Calculated properties

amorphous HfO2 surface with an OH density of 6.7 nm⁻², reaction O-H* + Hf(MeCp)2Me(OMe) → O-Hf(MeCp)2(OMe)* + CH4 (Hf(MeCp)2Me(OMe) = methoxo(methyl)bis(methylcyclopentadienyl)hafnium) at a full inhibitor layer of butylphosphonic acid (bound by BuPO3H2 + OH* → PC4H10O3* + H2O; 3.3 per nm²), less one molecule per cell,, 1.19 nm² cell, gas at 10 Pa / transition-state theory on rev-vdW-DF2//r2SCAN+rVV10 (remark: not checked against measurements; a product has no bond to the surface, and might desorb; a surface atom is drawn up, over an unknown barrier; an unconfirmed saddle; one patch of a glass that a learned potential made; with estimated vibrations) / log10 of the reverse rate constant in s⁻¹ (250 °C) 1.4
TiN(111) terminated by a full O overlayer where the next N plane would sit, with one H per three O, reaction O-H* + MoCl5 → O-MoCl4* + HCl at a full inhibitor layer of trimethoxy(propyl)silane (bound by Si(nPr)(OMe)3 + H* → SiC5H13O2* + CH4O; 1.8 per nm²), less one molecule per cell,, 1.62 nm² cell, gas at 10 Pa / transition-state theory on rev-vdW-DF2//r2SCAN+rVV10 (remark: not checked against measurements; each molecule is taken to wait as the bound ion; with estimated vibrations) / log10 of the reverse rate constant in s⁻¹ (400 °C) 12.6 / Arrhenius activation energy of desorption of the gaseous product (400 °C) 0.58 eV / log10 of the rate constant of desorption of the gaseous product in s⁻¹ (400 °C) 10.3 / log10 of the reaction probability per collision (400 °C) 0.0